First-principles data

r2SCAN+rVV10//rev-vdW-DF2 gives the reaction (MeCp)* → cyclo[C(CH2)CHCHCHCH]* + H* on Al/Sc-terminated Al3Sc(111) (remark: not checked against measurements) a reaction energy at infinite separation of the adsorbed species of 0.02 eV.